Calculated properties

[DFT-r2SCAN] intermetallic Ta6W5Mn (space group Immm, No. 71): bulk over shear modulus = 2.28